Computed values

VPt₂SSe₅ [Cm]
functional: r2SCAN+D3(BJ)
maximum local spin moment: 1.266 μB

(100)-oriented Ra₂TeF₂ surface [I4/mmm], 6.6 Å film
functional: r2SCAN+D3(BJ)-ATM
E_vac − EF: 2.79 eV

SnPtS2Te2 [Pm], neutral S interstitial, 24-atom cell, from the pure elements
functional: r2SCAN+rVV10+SOC
remark: doubtful: it includes the strain energy of another functional's geometry
E_form: 0.97 eV

(100)-oriented YVGe surface [P4/nmm], 3.9 Å film
functional: DFT-PBEsol
net magnetic moment μ: 0.11 μ_B/atom

NaCa₃Bi₂H [Immm]
functional: PET-OMAD-S (machine-learned potential)
formation enthalpy: -0.79 eV atom⁻¹

SrGaSi [I4₁md], Y-for-Sr substitution (Y_Sr), 1 in 10
functional: DFT-PBEsol
average DOS within approximately ±0.4 eV of the Fermi level: 0.381 states/eV per atom

CrWCN [P3m1]
functional: DFT-r2SCAN
a: 2.816 angstrom
cell parameter along the c axis: 5.404 angstrom

MgRh₂In [Fm3̄m]
functional: vdW-DF3-opt1
average DOS within approximately ±0.2 eV of the Fermi level: 0.342 states/eV per atom
avg. Fermi velocity vF: 6.798 10⁵ m/s

Fr₂PdBr₆ [Fm3̄m], neutral Br vacancy (V_Br), 36-atom cell
functional: DFT-r2SCAN
net magnetic moment of the simulation cell (spin only): 1 μB
maximum local spin moment: 0.454 μB

CaPb₂SnS₄ [P2/m]
functional: DFT-PBEsol
Debye temperature derived from elastic moduli: 265.5 K

(101̄0)-oriented KYTe₂ surface [R3̄m], 12.8 Å film
functional: DFT (LDA)
E_vac − EF: 4.28 eV

Sr2GeO4 [Ama2], S substituting for O (site 1 of 3), 1 in 24
functional: DFT-PBEsol
remark: doubtful: the cells may differ in a second way, such as a distortion that only some of them made, so their differences needn't come from the stated change
relative change in mean atomic volume: 5.401 %

Pt₆AuSn [P4/mmm], neutral B at an interstitial site (Bᵢ), 32-atom cell
functional: DFT-HSE06
average DOS within approximately ±0.4 eV of the Fermi level: 0.635 states/eV per atom

Hf4CuSi [P4/mcc], Zr substituting for Hf, 1 in 16
functional: DFT-PBEsol
average DOS within approximately ±0.4 eV of the Fermi level: 0.946 states/eV per atom

Mn₂Fe₃Co₂, slab model of the (110) surface, about 11 Å thick (on the ordered crystal's own axes)
functional: EV93
E_vac − EF: 4.06 eV

Hf₆In₂N [P3̄m1]
functional: DFT-r2SCAN
a: 6.276 angstrom
cell parameter along the c axis: 5.121 angstrom
theoretical density: 12.49 g/cc
average nearest-neighbor distance: 2.431 angstrom
mean In–neighbor distance (12 nearest neighbors): 3.139 angstrom

Ga₂Si₂O₇ [C2/m]
functional: DFT-HSE06
calculated lowest direct bandgap: 5.733 eV

CrOF₃ [P4₁], neutral O vacancy (V_O), 40-atom cell
functional: DFT-r2SCAN
net magnetic moment of the simulation cell (spin only): 10 μB
maximum local spin moment: 2.388 μB

RuPt [C2/m], Pd-for-Pt substitution (Pd_Pt), 1 in 18
functional: SevenNet-0 (machine-learned potential)
substitution energy: -0.01 eV

CsNa₂Li₃Bi₂ [P3m1]
functional: DFT-HSE06
calculated band gap: 0.44 eV

Au3Sn2Sb [C2/c], (110) surface, 13.1 Å film
functional: DFT-HSE06
calculated band gap: 0.00 eV

TiMo₂Al₈ [Cm], Ta-for-Ti substitution (Ta_Ti), 1 in 5
functional: PET-MAD-S 1.6 (machine-learned potential)
substitution energy: 0.26 eV

Hf₄FeIr₃ [I4/mmm], neutral Ir vacancy (V_Ir) (8-fold site), 32-atom cell
functional: r2SCAN+rVV10
remark: doubtful
net magnetic moment of the simulation cell (spin only): 5.014 μB

TaRh [P4/nmm]
functional: HSE03
average DOS within approximately ±0.4 eV of the Fermi level: 0.693 states/eV per atom

Ta3MoS6Se2 [Imm2], neutral N interstitial, 24-atom cell
functional: rVV10
average DOS within approximately ±0.4 eV of the Fermi level: 0.385 states/eV per atom

Rh₄Zn₃Sb [I4/mmm], neutral Zn on the Sb site (Zn_Sb), 32-atom cell, from the pure elements
functional: DFT-r2SCAN
E_form: 0.15 eV

(100)-oriented UBi₂ surface [P4/nmm], 8.8 Å film
functional: PBEsol+SOC
remark: not the ground state
average DOS within approximately ±0.2 eV of the Fermi level: 2.280 states/eV per atom
maximum local spin moment: 1.990 μB
maximum absolute local orbital moment: 2.920 μB

SrGe₃ [I4/mmm], Ga-for-Ge substitution (Ga_Ge) (site 2 of 2), 1 in 24
functional: DFT-r2SCAN
remark: doubtful: the k-mesh, or the interpolation on it, may be too coarse
⟨dNN⟩ (dopant site, 5-fold coordination): 2.725 angstrom

TiTaC₂ [P3̄m1]
functional: MS-PBEl
remark: doubtful: it includes the strain energy of another functional's geometry
formation enthalpy: -0.76 eV atom⁻¹

(100)-oriented TaNb₅W₂ surface [I4/mmm], 4.6 Å film
functional: DFT-PBEsol
E_vac − EF: 4.57 eV

Ti₂TaRu₆Al₃ [P3̄m1], neutral Ru vacancy (V_Ru) (next to 4 Al, 3 Ta and 1 Ti), 36-atom cell
functional: r2SCAN+D3(BJ)
average DOS within approximately ±0.4 eV of the Fermi level: 0.600 states/eV per atom

CaInAlF₆ [P312], La-for-Ca substitution (La_Ca), 1 in 6
functional: DFT-HSE06
substitution energy: 1.29 eV